Simulation summary

compound, symmetry, theory, remark, alloy formation enthalpy from the C2/c parent compounds MgVF₅ and ZnVF₅ [meV per atom]
F10 Mg1 V2 Zn1, C2, SCAN, doubtful: it includes the strain energy of another functional's geometry, 0.364